Computed values

Compound & Space group & System & observed & Method & Remark & Result \\
\hline
gaseous GeH3(OSiMe3) & - & name: (trimethylsiloxy)germane & - & binary-encounter-Bethe (BEB) theory on Hartree-Fock orbitals with an ωB97M-V threshold & not checked against measurements & peak electron-impact total ionization cross section (TICS) 17.1 Å²; electron impact energy at maximum σ_ion 73 eV \\
cyclo[CH2CH2CH2CH2CH2] adsorbed on Si-terminated IrSi(011) (axes b < a < c) & - & - & - & rev-vdW-DF2 & - & longest C–C bond in the adsorbed species 1.55 angstrom \\
gas-phase dissociative electron attachment e⁻ + GeH2(vinyl) → GeH(vinyl)⁻ + H & - & - & - & CCSD(T)//ωB97X-D3(BJ) & not checked against measurements & thermodynamic threshold (T = 0 K) 1.34 eV \\
amorphous 2:1:1 indium-gallium-zinc oxide & - & In atom (neighbours O at 2.05, 2.06, 2.07, 2.12 and 2.48 Å; nearest metal Ga at 3.09 Å; 2.77 Å from the defect) at interstitial H (charge 0; as H on metal; nearest metals Zn at 1.7 Å, In at 2.1 Å, Zn at 2.6 Å, In at 2.8 Å and In at 3.0 Å) & - & LAK on r²SCAN geometries & a learned potential made the glass; the structure isn't a minimum in HSE06; this form is never the stable one in HSE06 & site-projected s spin magnetisation (PAW sphere) -0.002 electrons; l = 1 projected spin population in the atom's PAW augmentation sphere -0.002 electrons; d contribution to the atomic spin moment inside the PAW sphere -0.001 electrons \\
InGaZnO4 in the amorphous phase & - & O atom (bonded to 2 In, 1 Ga and 1 Zn; 3.06 Å from the defect) at an O vacancy (charge +2; the missing O was bonded to 1 In, 1 Ga and 1 Zn; nearest metals In at 2.2 Å, Ga at 2.4 Å, Zn at 2.7 Å, Zn at 2.8 Å and In at 3.2 Å) & - & HSE06 on r²SCAN geometries & such values missed their lab check; a learned potential made the glass & ¹⁷O C_Q 3.32 MHz \\
amorphous InZnO_x (In/Zn = 1/5) & - & Zn atom (bonded to 4 O; 2.64 Å from the defect) at interstitial H (charge -1; as H on metal; nearest metals Zn at 1.6 Å, In at 2.1 Å, Zn at 2.6 Å, Zn at 3.2 Å and Zn at 3.2 Å) & - & LAK on r²SCAN geometries & such values missed their lab check; a learned potential made the glass; usually not the lowest form at this charge & nuclear quadrupole coupling constant C_Q of ⁶⁷Zn 18.7 MHz \\
Al(111) (clean surface) & - & surface Al atom (bonded to 6 Al, and to N of the adsorbate; 0.3 Å above the adsorbate-free surface's top heavy atom) beside the adsorbed product of the step SiMe3* → SiMe2* + Me* (earlier: SiMe3(NMe2) dissociates at its bond to NMe2), surface concentration Γ = 0.91 nm⁻² & - & PBEsol ΔSCF on r²SCAN+rVV10 geometries & its lab check passed, but had no case like this; the product may have lower forms & Al 2p3/2 BE (vs. EF, one-point calibration to experiment) 72.98 eV; Al 2p3/2 binding energy shift relative to the substrate peak 0.34 eV \\
gas-phase dissociative electron attachment e⁻ + Zr(NMe2) → Zr⁻ + NMe2 & - & - & - & r²SCAN-D4//ωB97X-D3(BJ) & not checked against measurements; a ground state's spin is unsure; an atom's spin-orbit lowering may be too small & thermodynamic threshold (T = 0 K) 2.74 eV \\
the gas-phase dissociative electron attachment e⁻ + RhCl(OH) → Rh(OH) + Cl⁻ & - & - & - & CCSD(T)//ωB97X-D3(BJ) & not checked against measurements & thermodynamic threshold (T = 0 K) 0.00 eV \\
gas-phase dissociative electron attachment e⁻ + SiH3Ph → SiH2Ph + H⁻ & - & - & - & B2GP-PLYP-D3(BJ)//ωB97X-D3(BJ) & not checked against measurements & thermodynamic threshold (T = 0 K) 3.27 eV \\
substitutional F on the N site in the TiN(111)/orthorhombic Hf0.5Zr0.5O2/TiN(111) stack with 5.6 extra O atoms per nm² & - & N = 6.3×10¹³ cm⁻², inside the electrode at 1.0 Å from interface 1, first shell of 6 Ti & - & GGA-PBEsol & one site in one model; not checked against measurements & formation energy at the Fermi energy of the electrode, using F2 and N2 molecules as chemical potential references 0.64 eV \\
amorphous In-Ga-Zn oxide (In:Ga:Zn = 2:2:1) & - & mean spectrum of 8 random O atoms, defect-free, quenched sample 4, 1 eV broadening, energy scale calibrated to ZnO's measured peak & - & r²SCAN with half a core hole & such values missed their lab check; a learned potential made the glass & X-ray absorption onset E_onset at the O K edge (0.25 Mb criterion) 531.70 eV; center of gravity of the O K-edge absorption from 528 to 548 eV 538.88 eV; energy position of peak 1 of 3 in the O K-edge X-ray absorption near-edge structure 534.8 eV; O K-edge absorption peak energy (2nd of 3 peaks) 536.8 eV; oxygen K-edge NEXAFS peak position (3rd peak out of 3) 539.6 eV \\
gaseous hexacarbonylmolybdenum (Mo(CO)6) & - & O atom (bonded to C; one of 6 alike), isolated-molecule calculation & - & r²SCAN on r²SCAN+rVV10 geometries & - & atoms-in-molecules (AIM) charge on O in the ground state -1.14 e; Bader charge on O in the core-hole state, including the charge of the hole -0.68 e \\
HfCl3 & P63/mcm, no. 193 & - & HfCl3 (phase not stated): formation enthalpy = -2.11 eV/atom (298 K) & r²SCAN+rVV10//rev-vdW-DF2 & not checked against measurements; has imaginary modes; open d shells are described poorly without a U & E_form -2.02 eV/atom \\
TiCpCl adsorbed on Si-terminated TiSi(210) (axes b < c < a) & - & - & - & rev-vdW-DF2 & - & adsorbate net charge from Bader charge analysis 0.13 e; work-function difference between the surface with and without the adsorbate, one adsorbate per 0.97 nm² -0.58 eV; upper end of the adsorbate's harmonic vibrational spectrum 3152 cm^-1 \\
N-vacancy defect near the interface between Al2O3 and GaN(0001) & - & d = 1.5 Å from interface 1 into GaN, (0001) Ga-face of GaN abutting Al2O3, NN: 4 Ga & - & HSE & one site in one model; the defect moves or rebonds away from this site & net spin moment of the cell at charge +2 1 Bohr magnetons; shortest distance between Ga atoms on opposite sides of the vacancy, charge state +2 3.25 angstrom; largest local magnetic moment by Hirshfeld analysis, on Ga, charge state +2 0.45 Bohr magnetons \\